Calculations on a (1 1 1)-oriented L12 ScRh3 surface (4.5 Å thick film) with rVV10 yield a density of states within about 0.2 eV of the Fermi level of 1.710 states/eV per atom.
Calculations on monoclinic Mo1 Nb1 S2 Se2 (Cm) with TM yield a density of states within about 0.2 eV of the Fermi level of 0.551 states/eV per atom.
With DFT-PBEsol, we obtain for the (10-10) surface of Ca3Mg3In2 (P-62m) (20.8 Å film) a density of states within about 0.2 eV of the Fermi level of 0.728 states/eV per atom.
With DFT-PBEsol, we obtain for a (1 0 0)-oriented tetragonal Ba1 Ge3 Pt1 surface (I4mm) (9.1 Å thick film) (remark: doubtful) a density of states within about 0.2 eV of the Fermi level of 0.406 states/eV per atom.